Task: estimate the binary-encounter-Bethe (BEB) theory on Hartree-Fock orbitals with an ωB97M-V threshold result for gaseous GeFI (name: fluoroiodogermylene) (remark: this method missed its lab check).
Answer: peak electron-impact total ionization cross section (TICS) 9.22 Å²

Task: estimate the binary-encounter-Bethe (BEB) theory on G0W0 levels//ωB97X-D3(BJ) result for gaseous YH(NEtMe)2 (name: bis(ethylmethylamido)hydridoyttrium) (remark: not checked against measurements).
Answer: peak electron-impact total ionization cross section (TICS) 29.3 Å² and energy of the electron-impact ionisation cross-section maximum 70 eV